First-principles data

Sr3Mg2In9 in C2/m, neutral B interstitial, 28-atom cell by HSE03 => DOS within ~0.4 eV of EF 0.317 states/eV per atom
W4Mo5 in I4/mmm, tetragonal by PBEsol => DOS within ~0.4 eV of EF 0.575 states/eV per atom, Voigt–Reuss–Hill shear modulus 140.0 GPa, isotropic Young's modulus in the Voigt–Reuss–Hill (VRH) scheme 363.5 GPa, stiffness matrix element C11 519.3 GPa, stiffness matrix element C12 184.4 GPa, stiffness matrix element C13 195.0 GPa
InSn2Sb3 in I4/mmm, tetragonal, S_Sb (next to 1 In and 5 Sn), 1 of 15 replaced by LDA (remark: doubtful) => DOS within ~0.4 eV of EF 0.478 states/eV per atom
L12 TaCo3, Be_Co, 1 of 24 replaced by r²SCAN => DOS within ~0.4 eV of EF 0.778 states/eV per atom